Computed values

shorted parallel-plate capacitor made of (0001)-oriented WZ Al0.67Sc0.33N and (111)-oriented, titanium-terminated TiN electrodes, 8 cation planes thick, ordered alloy with zigzag chains of the rarer cation, rock-salt TiN strained to fit the film, abrupt single-domain model, polarized from bottom to top, with one N vacancy in the outermost layer at the top interface, one per 55 Å², neutral cell, planes counted from the interface that the polarization points away from; r²SCAN+rVV10 (remark: not checked against measurements; the electrode is strained by up to 5.6%); average Bader charge of the cations in cation plane 7 2.21 e; average Bader charge of the cations in cation plane 8 1.39 e